Simulation summary

Within r²SCAN, neutral antisite calcium on the strontium sublattice (CaSr) in Sr-Ca-La-Ir compound SrCa$_{2}$LaIr (P4/mmm) (calculated in a cell of 30 atoms) is found to have an electronic density of states near the Fermi level (within about 0.4 eV) of 0.695 states/eV per atom.

A neutral Hg vacancy in HgMnO3 (R-3) (40-atom cell) was studied in PBE0, where its calculated largest E$_{g}$ near the Fermi energy equals 1.925 eV, its calculated E$_{LUMO}$ − E$_{HOMO}$ equals 1.114 eV, its net spin magnetisation per cell equals 2 μB and its maximum local spin moment equals 2.775 μB.

The (001) surface of NiPt (I41/amd) (7.6 Å film) was studied in PBEsol, where its surface energy γ equals 2.41 J m-2.

Within r²SCAN, the (11-20) surface of RuPt (R-3m) (4.1 Å film) is found to have a calculated energy band gap of 0.00 eV.

A (0 1 0) slab of cesium beryllium oxide Cs$_{2}$BeO$_{2}$ (C2/m) (slab thickness = 5.9 Å) was studied in SG4, where its EA equals 0.88 eV.

the Co-In-Rh-Ni compound Co$_{10}$InRh$_{3}$Ni$_{2}$ (Pm) was studied in r²SCAN, where its net spin moment equals 1.38 μB per atom.

Within LDA, a (10$\bar{1}$0) slab of Mg-Y-Ir-Pt compound Mg$_{3}$Y$_{3}$IrPt$_{2}$ (P$\bar{6}$2m) (slab thickness = 18.9 Å) is found to have a workfunction of 2.70 eV.

Within PBEsol, a neutral Bi-on-Sc antisite in ScBi3S6 (P21/m) (40-atom cell) is found to have a calculated largest E$_{g}$ near the Fermi energy of 0.927 eV and a calculated E$_{LUMO}$ − E$_{HOMO}$ of 0.927 eV.

Within r2SCAN+SOC, calcium incorporated on the lanthanum sublattice (CaLa) in La-Ag-Ga compound La$_{4}$AgGa (P4/mcc) (1 out of 16) is found to have a substitution energy of 0.09 eV.

Within r²SCAN, copper tungstate (P2$_{1}$/c) (remark: not the ground state) is found to have a net spin moment of 0.17 μB per atom.

CuOSSc(1 0 0) (P4/nmm) (slab thickness = 10.8 Å) was studied in HSE06 (remark: doubtful: the cells may differ in a second way, such as a distortion that only some of them made, so their differences needn't come from the stated change), where its calculated direct gap E$_{g}$,dir equals 2.688 eV.

Within PBEsol, the cadmium tantalum niobium oxide Cd$_{2}$TaNbO$_{7}$ (Cm) is found to have a volume per atom of 15.4 A^3/atom.

AlAs$_{3}$Ga$_{4}$N$_{2}$ (R3m) was studied in r²SCAN, where its electronic density of states near the Fermi level (within about 0.4 eV) equals 0.062 states/eV per atom.

Neutral antisite tantalum on the vanadium sublattice (Ta$_{V}$) in zirconium tantalum vanadium germanide ZrTaV$_{2}$Ge$_{2}$ (P4mm) (calculated in a cell of 24 atoms) was studied in r²SCAN, where its average outward displacement of the defect's nearest neighbors equals 0.055 Å and its greatest distance moved by any host atom equals 0.064 Å.

Within HSE06, Zn3CdSe4 (Amm2) is found to have a volume per atom of 25.8 A^3/atom.

Within LDA, a substitutional antimony impurity (SbAg) (site 1 of 2) in 4H hexagonal silver (1 out of 36) is found to have an electronic density of states near the Fermi level (within about 0.4 eV) of 0.288 states/eV per atom.

Within PBEsol, a (1 1 0) slab of iridium platinum germanide IrPtGe$_{4}$ (I4$_{1}$/amd) (slab thickness = 4.2 Å) is found to have a surface energy γ of 1.09 J m-2.

Within r²SCAN, a (1 0 1) slab of titanium niobium germanide Ti$_{4}$NbGe$_{3}$ (I4/mcm) (slab thickness = 4.5 Å) is found to have a surface energy γ of 1.84 J m-2.

the Ni-Ag-Cu-Al compound NiAgCu$_{2}$Al$_{6}$ (P3m1) was studied in HSE06 (remark: doubtful: it includes the strain energy of another functional's geometry), where its ΔH$_{f}$ equals -0.25 eV per atom.

Cu$_{3}$MgS$_{2}$Te$_{2}$ (C2) was studied in r²SCAN (remark: doubtful: it includes the strain energy of another functional's geometry), where its ΔH$_{f}$ equals -0.41 eV per atom.

Within r²SCAN, AgGa2Al5 (C2/m) is found to have an electronic density of states near the Fermi level (within about 0.4 eV) of 0.327 states/eV per atom.

A (1 1 0) slab of Ru-Ni-Al compound RuNi$_{4}$Al$_{5}$ (P4/mmm) (slab thickness = 6.2 Å) was studied in GAM, where its workfunction equals 4.63 eV.

Within SCAN+rVV10, Al$_{3}$BN$_{2}$P$_{2}$(11$\bar{2}$0) (P3m1) (slab thickness = 8.2 Å) is found to have an ionization energy of 5.10 eV.

ScGaO3 (C2/c) was studied in PBEsol, where its ΔH$_{f}$ equals -2.77 eV per atom.

Within PBEsol, bromine incorporated on the chlorine sublattice (BrCl) in ClGdO$_{4}$W (C2/m) (1 out of 4) is found to have a net spin magnetisation per cell of 28 μB and a maximum local spin moment of 6.875 μB.

Within HSE03, a neutral vacant titanium site (VTi) (next to 3 N) in Al$_{2}$CN$_{2}$Ti$_{5}$ (R$\bar{3}$m) (calculated in a cell of 40 atoms) is found to have an electronic density of states near the Fermi level (within about 0.4 eV) of 0.345 states/eV per atom.

Within LDA, Ni2Cu3AlIn4 (Cm) (remark: doubtful: it includes the strain energy of another functional's geometry) is found to have a ΔH$_{f}$ of -0.15 eV per atom.

Within rVV10, selenium incorporated on the oxygen sublattice (SeO) (site 2 of 4) in BiIO$_{4}$ (Pca2$_{1}$) (1 out of 16) is found to have a substitution energy of 2.93 eV.

Nitrogen incorporated on the oxygen sublattice (NO) (site 3 of 3) in potassium lanthanum titanium oxide KLaTi$_{2}$O$_{6}$ (P4/mmm) (doped with 16.7% nitrogen) was studied in SCAN (remark: doubtful: the cell isn't fully relaxed), where its net spin magnetisation per cell equals 1 μB and its maximum local spin moment equals 0.629 μB.

Within r²SCAN, a (10$\bar{1}$0) slab of scandium tungsten antimonide Sc$_{6}$WSb$_{2}$ (P$\bar{6}$2m) (slab thickness = 19.6 Å) is found to have a calculated energy band gap of 0.00 eV.

A (1 1 0) slab of Sc-Zr-Ru compound Sc$_{4}$ZrRu$_{5}$ (P4/mmm) (slab thickness = 6.8 Å) was studied in HISS, where its calculated energy band gap equals 0.00 eV.

Within rMS-RPBEl, L10 AuCu (P4/mmm) is found to have an electronic density of states near the Fermi level (within about 0.4 eV) of 0.297 states/eV per atom.